* polar orthorhombic zirconium dioxide, Mg_i: r²SCAN net atomic charge of Mg from Bader analysis, defect charge state +2 1.72 e, net atomic charge of Mg from Bader analysis, defect charge state 0 1.71 e